Computed values

hydroxylated α-Al2O3(0001) with 15.3 bridging OH/nm², after substitution of 10.2 OH/nm² by F, reaction OH(surface) + HF(g) → F(surface) + H2O(g), 1.37 nm^2 surface supercell by rev-vdW-DF2//r2SCAN+rVV10 (remark: not checked against measurements) -> cumulative average reaction energy up to this coverage, starting from zero -0.51 eV, coverage-averaged reaction energy, 5.1 nm⁻² → this coverage -0.37 eV
restructured fluorinated (-111)-oriented monoclinic HfO2 surface with F, after exchanging 0.8 × 10¹⁴ O atoms/cm² for 2 F apiece, reaction O(surface) + F2(g) → 2 F(surface) + 1/2 O2(g), 1.31 nm^2 surface supercell by RPBE//r2SCAN+rVV10 (remark: not checked against measurements; a rebuilt layer, which a real surface needn't reach) -> cumulative average reaction energy up to this coverage, starting from zero -4.11 eV
Cl-adsorbed Pt(110) (θ = 2.3 Cl/nm², initially adsorbate-free surface), reaction 1/2 Cl2(g) → Cl(surface), 0.87 nm^2 surface supercell by RPBE//r2SCAN+rVV10 (remark: r2SCAN+rVV10 missed its lab check; its electronic state is in doubt; r2SCAN+rVV10's magnetism here may be an artefact) -> cumulative average reaction energy up to this coverage, starting from zero -1.59 eV, coverage-averaged reaction energy, 1.1 nm⁻² → this coverage -1.59 eV
hydroxyl-terminated monoclinic-phase ZrO2(-111) carrying 4.5 bridging OH groups per nm², after 1.5 OH groups per nm² were each replaced by one Cl, reaction OH(surface) + HCl(g) → Cl(surface) + H2O(g), 1.33 nm^2 surface supercell by r2SCAN+rVV10 (remark: not checked against measurements) -> cumulative average reaction energy up to this coverage, starting from zero -0.62 eV, coverage-averaged reaction energy, 0.8 nm⁻² → this coverage -0.61 eV
O-adsorbed Cu(111) (θ = 13.7 O/nm², initially adsorbate-free surface), reaction 1/2 O2(g) → O(surface), 0.66 nm^2 surface supercell by rev-vdW-DF2//r2SCAN+rVV10 (remark: r2SCAN+rVV10 missed its lab check; a rebuilt layer, which a real surface needn't reach) -> cumulative average reaction energy up to this coverage, starting from zero -1.46 eV, coverage-averaged reaction energy, 9.1 nm⁻² → this coverage -1.24 eV
initially bare Ru(0001), after adsorbing 4.0 H per nm², reaction 1/2 H2(g) → H(surface), 0.76 nm² cell by RPBE//r2SCAN+rVV10 (remark: r2SCAN+rVV10 missed its lab check) -> cumulative average reaction energy up to this coverage, starting from zero -0.46 eV, coverage-averaged reaction energy, 1.3 nm⁻² → this coverage -0.48 eV
silicon (100) surface, initially bare with p(2×2) buckled dimers, with 6.8 × 10¹⁴ F atoms/cm² adsorbed, reaction 1/2 F2(g) → F(surface), 1.18 nm^2 surface supercell by HSE06//r2SCAN+rVV10 (remark: r2SCAN+rVV10 missed its lab check on metals) -> cumulative average reaction energy up to this coverage, starting from zero -4.78 eV, coverage-averaged reaction energy, 5.1 nm⁻² → this coverage -4.79 eV
AlN(0001), with NH2 on three in four of the top Al atoms and NH3 on the rest, after replacing 1.0 NH2 per nm² by Br, reaction NH2(surface) + 1/2 Br2(g) → Br(surface) + 1/2 N2(g) + H2(g), 1.00 nm² cell by RPBE//r2SCAN+rVV10 (remark: not checked against measurements; the polar slab has an unscreened field) -> cumulative average reaction energy up to this coverage, starting from zero -0.45 eV